Simulation summary

[rev-vdW-DF2//r2SCAN+rVV10] AlMe2Cl adsorbed on 4H-SiC(0001), with one H on each top Si atom, molecular adsorption, coverage 1.02 nm⁻² (remark: not checked against measurements): adsorption energy referenced to ½ [Me2AlCl]2 = 0.28 eV
[HSE06] diamond cubic Si (space group Fd-3m), interstitial hafnium, charge +2, spin 1, about C3v symmetry, nucleus: Si with 4 Si at 2.33 to 2.52 Å and 1 Hf at 2.52 Å, 2.52 Å from the atom with the most spin, mean of 3 alike (remark: the ground state is unsure; the isotropic part lacks core polarization): weakest principal silicon-29 hyperfine coupling = -7.60 MHz, intermediate-magnitude principal value of the ²⁹Si hyperfine tensor = -7.74 MHz, ²⁹Si HF tensor principal value Aii (largest in magnitude) = -11.6 MHz
[HSE06 on r2SCAN geometries] low-density a-InGaZnO4 model with ρ = 5.53 g·cm⁻³, O atom (of those within 4 Å) whose 1s level changes most at interstitial H (charge -1) (remark: such values missed their lab check; a learned potential made the glass; some sites include a lasting rearrangement of the glass; most sites probably have a lower form): size of the quadrupole coupling C_Q of ¹⁷O (mean over the 4 sites where it's bonded to 2 In, 1 Ga and 1 Zn) = 2.95 MHz
[GGA-PBEsol] Ir (space group Fm-3m), Ir-site Mn impurity at the 60° dislocation (b = 1/2⟨110⟩), b = 1/2⟨110⟩, ξ ∥ ⟨110⟩, (111) glide plane, defect repeated periodically every 8.1 Å along the line: nearest-neighbor distance of Mn in the bulk = 2.68 Å, net charge on the manganese atom from Löwdin population analysis, in the bulk = 0.41 e, m_Hirshfeld(Mn) in the bulk = 2.26 μB
[transition-state theory on r2SCAN+rVV10] clean (110) surface of molybdenum, reaction SiMe2(NMe2)2 → C6H17N2Si* + H* (by C-H scission; SiMe2(NMe2)2 = bis(dimethylamino)dimethylsilane), 10 Pa gas pressure, 1.12 nm² cell (remark: this method missed its lab check on sticking probabilities; assumes that the H is carried off; crowded by its periodic images; with estimated vibrations): log10(net TOF / s⁻¹) at 150 °C, without competing reactions = 4.3, log10(net TOF / s⁻¹) at 250 °C, without competing reactions = 4.3, log10(net TOF / s⁻¹) at 350 °C, without competing reactions = 4.2, log10(net TOF / s⁻¹) at 450 °C, without competing reactions = 4.2
[self-consistent HSE06 on r2SCAN+rVV10 geometries] w-GaN(0001) capacitor (Al(111) electrodes, shorted, V = 0), 8 cation planes thick, fcc Al strained to fit the film, single domain (remark: the same calculation in HSE06 missed its lab check; an electrode reconstructed; an interface reacted; sensitive to the k-mesh; in GaN, electron barriers came out too high and hole barriers too low; a hybrid is unreliable in the metal): n-type SBH (polarization away from the interface) = 1.05 eV, φBn at the interface where P points from the film into the electrode = 1.26 eV, p-type SBH (polarization away from the interface) = 2.22 eV, p-type Schottky barrier with polarisation pointing towards the interface = 2.01 eV
[optB86b-vdW] parallel bilayer of InSe in AbbA AbbA stacking, under +1% biaxial strain, stacking listed bottom to top, anions in uppercase (remark: not checked against measurements; sensitive to the choice of valence shells): relative energy with respect to AbbA BccB stacking = 97.94 meV per unit cell, interlayer distance between facing atomic planes = 3.761 Å
[LAK on r2SCAN geometries] amorphous Ga2O3, O atom (neighbours Ga at 1.86 Å (which has 3 O), Ga at 1.88 Å (4 O), Ga at 1.90 Å (5 O); 2.98 Å from the defect) at an O vacancy (charge +1; the missing O was bonded to 4 Ga; nearest metals Ga at 1.8 Å, Ga at 2.2 Å, Ga at 2.2 Å, Ga at 2.3 Å and Ga at 3.4 Å) (remark: a learned potential made the glass; this form is never the stable one in HSE06): s-projected atomic spin population (PAW sphere) = 0.004 electrons, p-projected spin density integrated over the atomic PAW sphere = 0.056 electrons
[DD-r2SCAN] monoclinic HfO2, interstitial copper, net spin moment: 1 μB for charge 0, 0 μB for charge -1 (remark: one charge is never the lowest (negative U); such values missed their lab check): structural relaxation energy of the q = 0 state from the atomic positions of the q = -1 state = 1.03 eV, Huang–Rhys factor in charge state 0, starting from the geometry of charge state -1 = 28, effective phonon energy ħΩ in charge state 0, along the 0/-1 configuration coordinate = 30 meV, structural relaxation energy of the q = -1 state from the atomic positions of the q = 0 state = 0.99 eV, Huang–Rhys factor in charge state -1, starting from the geometry of charge state 0 = 26, effective phonon energy ħΩ in charge state -1, along the 0/-1 configuration coordinate = 31 meV
[r2SCAN+rVV10 with spin–orbit coupling] free-standing 1T-SnS2 monolayer with Ga at the Sn site (remark: such values missed their lab check): ε(-/+) − Ev = 0.68 eV, Ec − ε(-/+) = 1.28 eV, (+1/-1) transition level referenced to vacuum = -6.43 eV
[ωB97M-V//ωB97X-D3(BJ)] gas-phase dissociation AlF3(NCMe) → AlF2(NCMe) + F, NCMe: acetonitrile (remark: not checked against measurements): BDE(0 K) = 7.22 eV
[TASK] V_O–2H complex near the interface of a-HfO2 on a-In2O3, distance from interface 1 into the amorphous HfO2: 5.4 Å (remark: one site in one model; shallow levels aren't counted; the passivant doesn't stay bonded at the defect; a nearby site is lower; a lower state of another sort isn't counted): most stable defect charge state with the Fermi energy at the amorphous In2O3 valence-band edge = 4 e, stable charge state with the Fermi level at the conduction band minimum of a-In2O3 = 2 e